With r²SCAN, we obtain for Mo in solid solution in zirconium nitride (Fm-3m) (chemical potentials bounded by the elemental phases or spontaneous vacancy formation, competing compounds not considered) (remark: not checked against measurements) an equilibrium activation energy of diffusion as an interstitial, from its most stable site (Zr-rich) of 8.36 eV and an equilibrium activation energy of diffusion as an interstitial, from its most stable site (N-rich) of 10.57 eV.
With RPBE on r²SCAN geometries, we obtain for Mo in solid solution in tantalum nitride Ta4N3 (I4/mmm) (ordered alloy, rich limits from the elemental phases or the onset of spontaneous vacancy formation, competing phases neglected) (remark: not checked against measurements; this route is in doubt) an equilibrium activation energy of diffusion as an interstitial, from its most stable site (Ta-rich) of 9.59 eV and an equilibrium activation energy of diffusion as an interstitial, from its most stable site (N-rich) of 9.68 eV.
With RPBE on r²SCAN geometries, we obtain for Mg in solid solution in titanium disilicide (Fddd) (chemical potentials bounded by the elemental phases or spontaneous vacancy formation, competing compounds not considered) (remark: not checked against measurements; a lower, disordered structure isn't counted; this route is in doubt) an equilibrium activation energy of diffusion as an interstitial, from its most stable site (Ti-rich) of 3.42 eV and an equilibrium activation energy of diffusion as an interstitial, from its most stable site (Si-rich) of 2.86 eV.
With PBEsol on r²SCAN geometries, we obtain for Li in solid solution in tungsten mononitride (Pm-3m) (chemical potentials bounded by the elemental phases or spontaneous vacancy formation, competing compounds not considered) (remark: not checked against measurements) an equilibrium activation energy of diffusion as an interstitial, from its most stable site (W-rich) of 7.18 eV and an equilibrium activation energy of diffusion as an interstitial, from its most stable site (N-rich) of 7.18 eV.
With r²SCAN, we obtain for dissolved Al in Ta2N (P-31m) (rich limits set by the pure elements or spontaneous vacancies, ignoring other compounds) (remark: not checked against measurements) an equilibrium activation energy of diffusion as an interstitial, from its most stable site (Ta-rich) of 6.60 eV and an equilibrium activation energy of diffusion as an interstitial, from its most stable site (N-rich) of 8.14 eV.
With r²SCAN, we obtain for Mo in solid solution in ditungsten carbide (P-31m) (chemical potentials bounded by the elemental phases or spontaneous vacancy formation, competing compounds not considered) (remark: not checked against measurements) an equilibrium activation energy of diffusion as an interstitial, from its most stable site (W-rich) of 6.98 eV and an equilibrium activation energy of diffusion as an interstitial, from its most stable site (C-rich) of 7.02 eV.